Within optPBE-vdW, orthorhombic Ga2NSb in #26 (+2.4% uniaxial strain along [100]) is found to have an atomic volume of 19.9 Å³/atom.

Within DSH, trigonal Ga3In3N8Sc2 in #156 is found to have a theoretical Eg of 1.85 eV.

Within r2SCAN+D3(BJ), CdI2-type zirconium ditelluride (+4.5% uniaxial strain along [1-100]) is found to have a lattice constant a of 4.113 angstrom, a lattice parameter c of 6.640 angstrom, a crystallographic density Dx of 6.076 g/cm³, a mean NN distance of 2.905 angstrom, a shortest Zr nearest-neighbour distance of 2.905 angstrom and a maximum first-shell Zr–neighbour separation r_max of 2.939 angstrom. Experimentally, unstrained ZrTe2 (CdI2 type, P-3m1) has a = 3.95 Å. Experimentally, unstrained ZrTe2 (P-3m1) has a density of 6.38 g/cm³.

Within LDA, tetragonal AlCaIr2Ta in #119 is found to have a theoretical Eg of 0.00 eV.